amorphous-phase ZrSiO4, one N2 molecule by transition-state theory on PBE0-D3(BJ) on r²SCAN+rVV10 geometries (remark: not checked against measurements; a learned potential made the glass; uncertain by an order of magnitude or more; a real film may be far more permeable; in some cells what the saddle joins is unconfirmed, or the barrier is only a lower bound for its path) → base-10 logarithm of the dilute-gas permeability P in mol/(m s Pa) at 25 °C, median across 5 cells -56.8, base-10 logarithm of the dilute-gas permeability P in mol/(m s Pa) at 200 °C, median across 5 cells -41.6, base-10 logarithm of the dilute-gas permeability P in mol/(m s Pa) at 400 °C, median across 5 cells -33.9, base-10 logarithm of the dilute-gas permeability P in mol/(m s Pa) at 900 °C, median across 5 cells -26.0